BaMnSn intermetallic (P4/nmm) / M06-SX / computed band gap 0.2 eV
Mg5Sc3 intermetallic (I4/mmm) / PET-OMAD-S (machine-learned potential) / elastic constant C44 46.24 GPa / Poisson's ratio (Hill average) 0.324 / longitudinal speed of sound in a polycrystal 5.313 km/s / transverse speed of sound in a polycrystal 2.709 km/s / elastic Debye temperature 320.4 K
SrPbZnO2ICl (Cm) / MGGAC / computed smallest direct gap 3.863 eV
Ti2BiAs3 (titanium bismuth arsenide) (Fmm2) / r2SCAN+rVV10 / volume 19 Å³/atom